Computed values

* Na2AuCl (#225): HSEsol calculated smallest direct gap 1.998 eV, elastic constant C11 59.57 GPa, elastic constant C12 8.00 GPa, elastic constant C44 0.15 GPa
* hexagonal chromium disilicide: GW (G0W0@HSE06) calculated smallest direct gap 1.073 eV; vs observed: smallest direct gap 0.67 eV (optical absorption)
* AgH4MoNSe4 (#82), same cell size and shape as AgH4MoNS4: r²SCAN+D3(BJ) calculated smallest direct gap 1.220 eV
* wurtzite aluminum antimonide, biaxial ε∥ = +0.75%, (0001) plane: HSE06 calculated smallest direct gap 1.494 eV; vs observed: unstrained AlSb (zincblende, F-43m): smallest direct gap 2.22 eV (298 K, electroreflectance)
* Ba4N2FI (#166), same cell size and shape as Ba4N2FBr: HSE06 calculated smallest direct gap 1.814 eV
* Ga2AlAs3 (#119), pressurized to 1 GPa: HSE03 calculated smallest direct gap 1.694 eV
* AsOF (#2), pressurized to 4 GPa: HSE06+D3 calculated smallest direct gap 5.149 eV
* AgGaS2 (silver gallium sulfide) (#160): HSE06 calculated smallest direct gap 1.845 eV; vs observed: AgGaS2 (I-42d): band gap 2.62 eV (298 K)
* SrAsH (#11): r²SCAN calculated smallest direct gap 1.054 eV
* SrPtH2 (#166): WC calculated smallest direct gap 1.169 eV
* SrCuAgPbSSe3 (#1): M08-SO calculated smallest direct gap 2.910 eV
* AlSiP (#156), -4.5% biaxial strain in (0001), no Poisson relaxation: PBEsol+D3(BJ) calculated smallest direct gap 1.892 eV